Crystal, Case, Theory, Remark, Onset of the O K-edge absorption (where the cross-section reaches 0.25 Mb) [eV], Centroid of the O K-edge absorption (over 528 to 548 eV) [eV], Peak energy of the O K-edge absorption (1st of 3 peaks) [eV], Peak energy of the O K-edge absorption (2nd of 3 peaks) [eV], Peak energy of the O K-edge absorption (3rd of 3 peaks) [eV]
Ga-Zn-O in the amorphous phase (Ga:Zn at. ratio 2:1), "O atom (neighbours Ga at 1.82 Å (which has 4 O), Ga at 1.89 Å (5 O), Zn at 2.09 Å (4 O)), quenched, defect-free, sample ID 3, 1 eV broadening applied, energy calibrant: measured ZnO peak", r2SCAN with a full core hole, such values missed their lab check; a learned potential made the glass, 532.15, 539.07, 534.0, 539.4, 542.7